Computed values

Task: estimate the RPBE//rev-vdW-DF2 result for the reaction Ti(N(CH3)2)4* → Ti(CH3NCH2)(N(CH3)2)3* + H* on Si-terminated C54-TiSi2(111) precovered with 3.9 N(CH3)2 per nm² (1.82 nm² cell) (remark: the search may have missed a lower arrangement of the layer; it binds differently on the clean surface).
Answer: difference in gas-referenced transition-state energy between the covered and clean surfaces (covered − clean) 0.42 eV

Q: What does DFT (r2SCAN) give for F on O's site next to a vacancy of O in α-quartz SiO2 (space group P3221) (net spin 0 μB at charge +3 and 1 μB at charge +2, in a metastable form at charge +3) (remark: one charge is never the lowest (negative U); the pair isn't bound at some charges; an unsure charge correction; such values missed their lab check)?
A: The reorganization energy in charge state +2, from the optimized geometry of charge state +3 is 3.12 eV.

Task: estimate the DD-PBE0 on HSE06 geometries result for a zirconium–carbon defect pair (Zr$_{Hf}$–C$_{O}$) in baddeleyite-type HfO$_{2}$ (charge -1, spin 1/2, on the O site with 4 Hf at a mean 2.20 Å, about C1 symmetry, nucleus: Zr with 6 O at 2.06 to 2.30 Å and 1 C at 2.18 Å, part of the defect, 2.18 Å from the atom with the most spin) (remark: this charge is never the stable one; the isotropic part is numerically unsure by about 3 MHz; the isotropic part lacks core polarization).
Answer: isotropic component of the ⁹¹Zr hyperfine tensor -42.5 MHz

Task: estimate the r2SCAN+rVV10 result for the reaction CH3* + H* → CH4(g) (recombinative desorption) at two top atoms that face each other across a trough (In-CH3 and As-H) on otherwise bare InAs(110) (lateral cell area of 1.57 nm²) (remark: not checked against measurements).
Answer: net reaction energy to the desorbed, separated products -0.81 eV, ΔE$_{r}$ to the adsorbed product state, prior to desorption -1.01 eV and desorption energy of the gas-phase product 0.20 eV

Q: What does r2SCAN+rVV10 on r2SCAN geometries give for the recoil ejection of Cu from the surface of clean Cu(100) surface after addition of 1.0 Cl/nm² (Cu kicked along the outward surface normal, bonded to the surface by 8 Cu-Cu and 1 Cu-Cl bonds, 1.67 Å beneath the topmost atom, 1.01 nm² supercell, T = 0 K) (remark: the same calculation in r2SCAN missed its lab check on differences between elements' cohesive energies)?
A: The energy required to fully detach neutral Cu without re-optimisation of any atomic positions is 4.66 eV.

Q: What does DFT (r2SCAN) give for cubic Ru (space group #225) (under equibiaxial tensile strain in the (100) plane, relaxed along the normal) (remark: run without spin, though a magnetic state lies lower at the highest stress; past the first instability in r2SCAN)?
A: The minimum acoustic tensor eigenvalue ρv² under 6% biaxial strain is 112.6 GPa and the minimum acoustic tensor eigenvalue ρv² under 10% biaxial strain is 48.6 GPa.

Q: What does ωB97M-V//r2SCAN+rVV10 give for the ligand transfer F* + TiBr4 → Br* + TiFBr3, which hands Br to a top Ga atom (originally bonded to 3 F and 2 O) on fluorinated β-Ga$_{2}$O$_{3}$ (010) surface with an F coverage of 11.6 nm⁻² (A = 1.37 nm² per surface cell) (remark: r2SCAN+rVV10 missed its lab check on barriers; a higher saddle may lie on the way; the surface is metastable, as it has a lower form)?
A: The forward activation barrier starting from the adsorbed reactant is 0.57 eV, the transition-state energy relative to the separated reactants is -0.95 eV and the barrier for the reverse step, starting from the adsorbed products is 0.41 eV.

Q: What does DFT (r2SCAN) give for an O atom (bonded to 1 In and 2 Ga; 3.39 Å from the defect) at an O vacancy (charge +2; the missing O was bonded to 2 Ga and 1 Zn; nearest metals Zn at 2.6 Å, Ga at 2.9 Å, Ga at 3.0 Å, Zn at 3.1 Å and Zn at 3.2 Å) in amorphous InGaZnO_x (In/Ga/Zn molar ratio 1/1/2) (remark: not checked against measurements; a learned potential made the glass; includes a lasting rearrangement of the glass; without the cell's charged background, about 0.2 eV higher per unit of positive charge; with the core hole its sign may differ)?
A: The initial-state O 1s core-level binding energy shift relative to the O average in the defect-free film is 0.81 eV and the initial-state O 1s core-level shift (CLS) from the same atom's binding energy in the pristine structure is 0.03 eV.

Q: What does hybrid DFT (HSE06) give for Al on Zr's site next to Al on Zr's site in monoclinic ZrO2 (space group P21/c) (charge -1, spin 1/2, about C1 symmetry, nucleus: O with 1 Al at 1.92 Å and 1 Zr at 2.22 Å, with the most spin) (remark: this charge is never the stable one)?
A: The integrated p spin density inside the atomic PAW sphere is 0.633 electrons.

Q: What does HSE06-D3(BJ)//r2SCAN+rVV10 with a CCSD(T) cluster correction give for the etch step (*Ge)GeH3 + H2O(g) → *GeH + GeH3(OH)(g) (H2O breaking the last Ge-Ge back bond) on hydrogen-terminated germanium (111) with one Ge-H bond per top-layer atom (1.25 nm² slab model) (remark: not checked against measurements)?
A: The reactant adsorption energy (negative if bound) is -0.11 eV, the energy of the separated products relative to the separated reactants is 0.59 eV, the reaction energy from separated reactants to adsorbed products is 0.31 eV and the desorption energy E$_{des}$ of the volatile product is 0.27 eV.

Task: estimate the PBE0-D3(BJ)//ωB97X-D3(BJ) result for the gas-phase dissociative ionization e⁻ + Zr(NMe2)3(O2CH) → Zr(NMe2)3⁺ + O2CH + 2 e⁻ (remark: not checked against measurements).
Answer: minimum energy thermochemically required for the reaction at 0 K 10.60 eV

Task: estimate the r2SCAN+rVV10 on r2SCAN geometries result for a single interstitial Ca atom in a-Ta$_{3}$N$_{5}$ (ε$_{F}$ = E$_{g}$/2, referenced to the VBM) (remark: not checked against measurements; a learned potential made the glass).
Answer: ground-state charge state 2 e

Q: What does r2SCAN+rVV10//rev-vdW-DF2 give for the reaction SiH(CH3)3* → Si(CH3)3* + H* on Mo(110) precovered with 5.3 Br per nm² (1.12 nm² cell) (remark: the same calculation in rev-vdW-DF2 missed its lab check on clean surfaces' barriers; the layer rearranges into a higher form than its reference, and a lower one may exist; the clean surface's value is doubtful; it binds differently on the clean surface)?
A: The difference in gas-referenced transition-state energy between the covered and clean surfaces (covered − clean) is -0.04 eV.

Q: What does ωB97M-V//r2SCAN+rVV10 give for pyridine adsorbed on 4H-SiC(000-1), with one H on each top C atom (molecularly adsorbed at 1.02 per nm²) (remark: not checked against measurements)?
A: The binding energy to the surface (negative if bound) is -0.49 eV.

Task: estimate the r2SCAN with HSE06 band edges result for a cadmium atom occupying a lead lattice site (Cd$_{Pb}$) in tetragonal O$_{3}$PbTi (space group #99).
Answer: only thermodynamically stable charge state 0.00 e

Task: estimate the DFT (r2SCAN) result for an O atom (neighbours Ga at 2.01 Å (which has 4 O), Zn at 2.07 Å (4 O), In at 2.18 Å (4 O), In at 2.25 Å (6 O); 1.93 Å from the defect) at an O vacancy with one H 4.2 Å away (charge -1; as H on metal; the missing O was bonded to 2 In and 2 Ga; the metals nearest to the vacant site are In at 1.6 Å, Zn at 1.8 Å, Ga at 1.9 Å, Ga at 3.1 Å and Ga at 3.6 Å) in amorphous InGaZnO_x (In/Ga/Zn molar ratio 2/3/1) (remark: not checked against measurements; a learned potential made the glass; it may ionize in a larger cell; metals trap two of the electrons, and in HSE06 such forms are almost never as stable as charge +1; without the cell's charged background, about 0.2 eV higher per unit of positive charge; with the core hole its sign may differ).
Answer: initial-state O 1s core-level binding energy shift relative to the O average in the defect-free film -0.55 eV and initial-state O 1s core-level shift (CLS) from the same atom's binding energy in the pristine structure -0.79 eV

Task: estimate the LAK on r2SCAN geometries result for an H atom (neighbours Ga at 1.65 Å (which has 3 O), In at 2.03 Å (4 O); nearest O at 2.67 and 2.71 Å) at an O vacancy holding two H (charge 0; as two H on metals; the missing O was bonded to 2 In and 1 Ga; nearest metals Ga at 1.9 Å, In at 2.0 Å, In at 2.1 Å, In at 3.4 Å and In at 3.8 Å) in amorphous indium-gallium oxide (2:1 In:Ga) (remark: such values missed their lab check, which had only other elements; a learned potential made the glass; the structure isn't a minimum in HSE06; includes a lasting rearrangement of the glass).
Answer: ²H quadrupole coupling C_Q (eQV_zz/h) 0.068 MHz and quadrupolar asymmetry parameter η$_{Q}$ 0.21

Q: What does DFT (r2SCAN) give for the silicon interstitial (Si$_{i}$) in hexagonal CMo (space group #187)?
A: The QTAIM atomic charge q(Si) is 1.85 e, the atomic magnetic moment of silicon is 0 μB, the defect relaxation volume is 13.5 Å3, the minimum Si-C distance is 1.81 Å and the minimum Si-Mo distance is 2.32 Å.

Task: estimate the HSE06 on r2SCAN geometries result for an In atom (bonded to 6 O; 3.55 Å from the defect) at an O vacancy holding one H (charge +1; as H on metal; the missing O was bonded to 3 In; nearest metals In at 2.0 Å, In at 2.0 Å, In at 2.2 Å, Zn at 3.3 Å and In at 3.6 Å) in amorphous indium-zinc oxide (5:1 In:Zn) (remark: such values missed their lab check, which had only other elements; a learned potential made the glass).
Answer: ¹¹⁵In quadrupolar coupling constant C_Q -296 MHz

Q: What does hybrid DFT (HSE06) give for Re on Al's site in alpha-Al2O3 (space group R-3c) (with the pure elements as reservoirs) (remark: a hybrid suits this metal reservoir poorly; not checked against measurements)?
A: The ΔE$_{f}$(q = +3) with the Fermi energy at the VBM is -0.18 eV.

Q: What does DFT (r2SCAN) give for interstitial O near the a-HfO$_{2}$/a-Al$_{2}$O$_{3}$ interface (depth 3.1 Å in a-HfO$_{2}$ from interface 1, q = +2: 2 Hf and 1 O neighbours, q = -2: 3 Hf neighbours, E$_{F}$ = E$_{VBM}$(a-HfO$_{2}$), referenced to gas-phase O$_{2}$) (remark: one site in one model; includes a wider rearrangement of the stack; the defect moves or rebonds away from this site; not converged with the cell's size; not checked against measurements)?
A: The E$_{f}$ (q = 0) is 0.43 eV and the E$_{f}$ (q = -1) is 1.25 eV.

Q: What does hybrid DFT (HSE06) give for diffusion of the B interstitial or interstitialcy along the Σ3 (112)[1-10] symmetric tilt grain boundary in diamond-cubic Si (charge state of the defect: 0) (remark: not checked against measurements; a filled level lies in the conduction band, so the defect's own charge may not be the cell's)?
A: The defect formation energy difference ΔE$_{f}$ (segregated minus in bulk Si, negative if bound) is -1.33 eV.

Q: What does DFT (r2SCAN) give for cubic Al$_{2}$MgO$_{4}$ (space group #227) (spinel-type structure, shear on the (111) plane in the [$\bar{1}$$\bar{1}$2] direction, remaining stresses relaxed to zero)?
A: The effective elastic constant of the slowest sound wave at shear strain γ = 17.5% is 14.7 GPa and the effective elastic constant of the slowest sound wave at shear strain γ = 21% is 4.6 GPa.

Task: estimate the DFT (r2SCAN) result for vacancy-mediated nickel diffusion in hexagonal AlCTi$_{2}$ (space group #194) (substitutional on the Al site, paired with V_Al) (remark: this method missed its lab check; a lower path may be missing; diffusion in real samples may be far faster).
Answer: Q with thermal equilibrium vacancies (relative to bulk Al) 3.77 eV